Computed values

Formula  Space group  Theory  Remark  Mixing energy relative to AlGa₃As₄ and AlIn₃As₄ in the P-43m structure [meV per atom]
AlInGa2As4  P-42m  LDA  doubtful: it includes the strain energy of another functional's geometry  12.12